Calculated properties

compound; symmetry; case; functional; remark; result
Ba3Cu6SiGe2; C2/c; -; DFT-PBEsol; -; formation energy -0.3 eV per atom
MnCu4ZnAlGa; P4/mmm; -; DFT-PBEsol; -; formation energy -0.1 eV per atom
BaIrGe; P4/nmm; -; PET-MAD-S 1.6 (machine-learned potential); -; "shear modulus (Hill average) 17.64 GPa; Young's modulus (Hill average) 44.77 GPa; elastic constant C11 99.96 GPa; elastic constant C12 20.82 GPa; elastic constant C13 12.78 GPa; elastic constant C33 35.37 GPa"
CoPt2; I4/mmm; +1% biaxial strain in the (001) plane; DFT-PBEsol; -; "density of states within about 0.2 eV of the Fermi level 0.945 states/eV per atom; mean Fermi velocity 4.253 10⁵ m/s; spin polarisation near the Fermi level -47.84 %; largest spin moment on one atom 1.946 μB; mean in-plane stress, positive in tension 3.753 GPa"
MnN2Se2; C2/m; spins up-up-down; rev-vdW-DF2; -; magnetic moment 0.2 μB per atom
BaIn4As2; C2/m; -; DFT-PBEsol; -; volume 27 Å³ per atom
Ni2Se3S; C2/m; C2/m order with 33% unlike pairs; MACE-MPA-0 (machine-learned potential); doubtful: it includes the strain energy of another functional's geometry; energy relative to the C2/m order with 42% unlike pairs -0.889 meV/atom
magnesium zirconium selenide (MgZrSe2); P63/mmc; -; vdW-DF2; -; volume 22 Å³ per atom